Calculated properties

compound & symmetry & case & functional & remark & result \\
\hline
alpha-quartz SiO2 & P3221 & S on O's site next to interstitial O, charge -1, spin 1/2, about C1 symmetry, nucleus: O with 2 Si at 1.59 to 1.77 Å, part of the defect, 2.4 Å from the atom with the most spin & HSE & this charge is never the stable one & isotropic part of the ¹⁷O hyperfine tensor -40.7 MHz; uniaxial hyperfine constant b of the oxygen-17 nucleus (A∥ = a + 2b) -32.4 MHz; spin-up minus spin-down electron count in the atom's Voronoi cell 0.184 electrons; spin-up minus spin-down s occupation in the atom's PAW sphere 0.006 electrons; l = 1 component of the spin population in the atom's PAW sphere 0.158 electrons \\
monoclinic HfO2 & P21/c & Lu on Hf's site next to interstitial Cu, charge +1, spin 1/2, about C1 symmetry, nucleus: O with 1 Cu at 1.91 Å and 3 Hf at 2.13 to 2.19 Å, 1.91 Å from the atom with the most spin & PBEsol on HSE06 geometries & - & isotropic part of the ¹⁷O hyperfine tensor -27.0 MHz; uniaxial hyperfine constant b of the oxygen-17 nucleus (A∥ = a + 2b) -19.0 MHz; ¹⁷O CQ -3.60 MHz; spin-up minus spin-down electron count in the atom's Voronoi cell 0.113 electrons \\
alpha-Al2O3 & - & platinum-for-aluminum substitution, charge -2, spin 1/2, about C1 symmetry, nucleus: O with 3 Al at 1.79 to 1.88 Å and 1 Pt at 2.12 Å, 2.12 Å from the atom with the most spin & DD-PBE0 on HSE06 geometries & this charge is never the stable one & isotropic part of the ¹⁷O hyperfine tensor -54.8 MHz; uniaxial hyperfine constant b of the oxygen-17 nucleus (A∥ = a + 2b) -14.2 MHz; ¹⁷O CQ 1.55 MHz; spin-up minus spin-down electron count in the atom's Voronoi cell 0.078 electrons \\
MgO & - & nickel-for-magnesium substitution, charge 0, spin 1, about Oh symmetry, nucleus: O with 5 Mg at 2.10 Å and 1 Ni at 2.11 Å, 2.11 Å from the atom with the most spin, mean of 6 alike & DD-PBE0 on HSE06 geometries & - & isotropic part of the ¹⁷O hyperfine tensor -17.4 MHz; uniaxial hyperfine constant b of the oxygen-17 nucleus (A∥ = a + 2b) -4.44 MHz; ¹⁷O CQ -1.49 MHz; spin-up minus spin-down electron count in the atom's Voronoi cell 0.037 electrons \\
baddeleyite (ZrO2) & - & complex formed by a niobium-for-zirconium substitution and an yttrium-for-zirconium substitution, charge -1, spin 1/2, about C1 symmetry, nucleus: O with 3 Zr at 2.12 to 2.29 Å and 1 Nb at 2.20 Å, 2.2 Å from the atom with the most spin & HSE & - & isotropic part of the ¹⁷O hyperfine tensor 0.54 MHz; uniaxial hyperfine constant b of the oxygen-17 nucleus (A∥ = a + 2b) -3.30 MHz; spin-up minus spin-down electron count in the atom's Voronoi cell 0.029 electrons; l = 1 component of the spin population in the atom's PAW sphere 0.006 electrons \\
tetragonal GeO2 & - & complex formed by an arsenic-for-germanium substitution and a fluorine-for-oxygen substitution, charge +1, spin 1/2, about Cs symmetry, nucleus: O with 2 Ge at 1.86 to 1.94 Å and 1 As at 1.94 Å, 1.94 Å from the atom with the most spin & DD-PBE0 on HSE06 geometries & this charge is never the stable one & isotropic part of the ¹⁷O hyperfine tensor -116 MHz; uniaxial hyperfine constant b of the oxygen-17 nucleus (A∥ = a + 2b) -21.3 MHz; ¹⁷O CQ 8.99 MHz; spin-up minus spin-down electron count in the atom's Voronoi cell 0.128 electrons \\
tetragonal SrTiO3 & - & osmium-for-titanium substitution, charge +1, spin 3/2, about C1 symmetry, nucleus: O with 1 Os at 1.95 Å, 1 Ti at 2.00 Å and 2 Sr at 2.69 to 2.78 Å, 1.95 Å from the atom with the most spin & PBEsol on HSE06 geometries & some of the distortion may be the host's own & isotropic part of the ¹⁷O hyperfine tensor -0.08 MHz; uniaxial hyperfine constant b of the oxygen-17 nucleus (A∥ = a + 2b) 3.27 MHz; ¹⁷O CQ -3.34 MHz; spin-up minus spin-down electron count in the atom's Voronoi cell 0.143 electrons \\
beta-Ga2O3 & C2/m & Fe on Ga's site next to In on Ga's site, charge +1, spin 2, on the Ga site with 6 O at a mean 2.00 Å and the Ga site with 6 O at a mean 2.00 Å, about C1 symmetry, nucleus: O with 1 Fe at 1.85 Å and 2 Ga at 1.88 to 2.01 Å, 1.85 Å from the atom with the most spin & PBEsol on HSE06 geometries & the ground state is unsure & isotropic part of the ¹⁷O hyperfine tensor -8.76 MHz; uniaxial hyperfine constant b of the oxygen-17 nucleus (A∥ = a + 2b) -3.68 MHz; ¹⁷O CQ 4.38 MHz; spin-up minus spin-down electron count in the atom's Voronoi cell 0.137 electrons \\